Simulation summary

Within r²SCAN, orthorhombic AlW₂N₃ (space group Immm, no. 71) (at 8 GPa) is found to have a near-Fermi-level density of states (DOS, window half-width ≈ 0.2 eV) of 0.244 states/eV per atom.
NaLi2H3 (space group P-3m1) (+2% uniaxial strain along [11-20]) was studied in GGA-PBEsol, where its cell volume per atom equals 10 Å³/atom.
A 2D sheet of CPH₆F was studied in TPSS, where its calculated minimum direct band gap equals 4.515 eV.
Within HSE06@PBE, brownmillerite In₂Sr₂O₅ (uniaxial strain ε = -0.8% along [100]) is found to have a calculated bandgap energy of 2.3 eV.
Within PW91, rhombohedral LuLaCO (space group R3m, no. 160) (remark: doubtful: it includes the strain energy of another functional's geometry) is found to have an enthalpy of formation of -1.6 eV/atom.
orthorhombic Sn₅S₃Se₂ (space group Imm2, no. 44) was studied in GGA-PBE (remark: doubtful: the k-points may have missed a band edge, or a crossing of bands), where its directional harmonic mean hole mass ⟨1/m_h*⟩⁻¹ equals 0.189 m_e.
Within PBE+D3, monoclinic GeCO₄ (space group P2₁, no. 4) is found to have a m_e* of 0.61 m_e.
tetragonal NiTiSi₂ (space group P4/mmm, no. 123) (+3% (001) biaxial strain) was studied in PET-OMat-S (machine-learned potential), where its cell volume per atom equals 13 Å³/atom.
Measurements on unstrained Bi2Mg2Ba (Al2CaSi2 type, P-3m1) find a = 4.86, c = 8.22 Å (X-ray diffraction) and a density of 5.95 g/cm³ (X-ray density). Within LDA, trigonal Bi₂Mg₂Ba (space group P-3m1, no. 164) (uniaxial strain ε = +1.2% along [0001]) is found to have a unit-cell parameter a of 4.799 Å, a unit cell dimension c of 8.202 Å, a density of 6.131 g/cm^3, an average distance from each atom to its closest neighbor of 3.042 Å, a minimum distance from Bi to its nearest neighbors of 2.924 Å and a longest center-to-vertex distance in the Bi coordination polyhedron of 2.945 Å.
Within MACE-MPA-0 (machine-learned potential), trigonal SnAl₂SrO₆ (space group P-3m1, no. 164) (remark: without LO-TO splitting) is found to have a highest-frequency Γ mode without LO–TO splitting of 886 cm-1.
Ba3TaTi2O9 (space group P4/mmm) (-3% uniaxial strain along [110]) was studied in GGA-PBE (remark: doubtful), where its near-Fermi-level density of states (DOS, window half-width ≈ 0.4 eV) equals 0.193 states/eV per atom.
Within GGA-PBEsol, hexagonal AlBaBO₃F₂ (space group P-62c, no. 190) ([0001] axis strained by +1.5%, remaining dimensions unchanged) (remark: doubtful) is found to have a directional harmonic mean hole mass ⟨1/m_h*⟩⁻¹ of 4.211 m_e.